DFT results

At the r2SCAN meta-GGA level, Li₆Ir₂Ge (R3̄m, no. 166) shows an Ir-5d N(E_F) per eV per Ir atom of 0.55, a Ge-4s N(E_F) per eV per Ge atom of 0.029 and a Ge-4p N(E_F) per eV per Ge atom of 0.99. According to r²SCAN+U, FeCr2TiO6 (P1) has a bandgap pressure coefficient α_P of 0.9 meV/GPa, a calculated dE_g/d ln V of -0.19 eV, a calculated direct band gap deformation potential ∂E_g,dir/∂ln V of -0.45 eV, a volume scaling exponent of the magnetic moment of 0.23 and a bulk modulus B of 212 GPa.